Benchmark for TlNdTe2 (R-3m)

### Lattice constant a
| source | value | notes |
|---|---|---|
| DFT-PBEsol | 4.478 Å | calculated |
| experiment | 4.56 Å | α-NaFeO2 type |

### Density
| source | value | notes |
|---|---|---|
| DFT-PBE | 6.76 g/cm³ | calculated |
| DFT-PBEsol | 7.28 g/cm³ | calculated |
| r2SCAN+rVV10 | 6.99 g/cm³ | calculated |
| experiment | 6.9 g/cm³ | α-NaFeO2 type, X-ray density |

### Lattice constant c
| source | value | notes |
|---|---|---|
| DFT-PBEsol | 23.8 Å | calculated |
| experiment | 24.22 Å | α-NaFeO2 type |